First-principles data

GGA-PBEsol predicts that LiTi$_2$Fe$_2$Rh$_4$Ge$_3$ [No. 164] has an E$_f$ of -0.65 eV atom⁻¹.

r2SCAN+rVV10 predicts that TaVMn [Imma] has an E$_f$ of -0.18 eV atom⁻¹.

HSE06 hybrid DFT predicts that SrLaFe$_3$O$_7$ (strontium lanthanum iron oxide) [No. 4] has an E$_f$ of -2.38 eV atom⁻¹.

r2SCAN meta-GGA gives ZnNbF6 [P-1] an E$_f$ of -2.98 eV atom⁻¹.

SCAN predicts that fluorite-type strontium dibromide has an E$_f$ of -2.36 eV atom⁻¹. When SrBr2 (P4/n) is measured, the formation enthalpy is -717.6 kJ/mol (298 K).

r2SCAN meta-GGA gives PtHfIrO$_6$ (platinum hafnium iridium oxide) [No. 31] an E$_f$ of -1.75 eV atom⁻¹.

r2SCAN meta-GGA gives TlIn$_3$S$_5$ (thallium indium sulfide) [No. 12] an E$_f$ of -0.74 eV atom⁻¹.

r2SCAN meta-GGA predicts that ScHf$_3$N$_5$ (scandium hafnium nitride) [No. 166] has an E$_f$ of -1.90 eV atom⁻¹.

r2SCAN meta-GGA predicts that CuCoCr$_2$Te$_6$ (copper cobalt chromium telluride) [No. 156] has an E$_f$ of -0.30 eV atom⁻¹.

r2SCAN meta-GGA predicts that W$_3$In intermetallic [No. 225] has an E$_f$ of 0.57 eV atom⁻¹.

r2SCAN meta-GGA gives Bi$_3$TaO$_8$ (bismuth tantalum oxide) [No. 2] an E$_f$ of -1.75 eV atom⁻¹.

r2SCAN+rVV10 gives GeWO$_5$ [No. 9] an E$_f$ of -2.07 eV atom⁻¹.

r2SCAN meta-GGA predicts that Mn$_3$Be intermetallic [No. 139] has an E$_f$ of 0.01 eV atom⁻¹.

r2SCAN+U predicts that BeMnO$_2$ (beryllium manganese oxide) [No. 33] has an E$_f$ of -2.46 eV atom⁻¹.

r2SCAN meta-GGA predicts that Y$_2$Cr$_3$Sn$_5$ intermetallic [No. 72] has an E$_f$ of -0.21 eV atom⁻¹.

r2SCAN+rVV10 predicts that NiSb$_2$Te$_5$ [No. 143] has an E$_f$ of -0.12 eV atom⁻¹.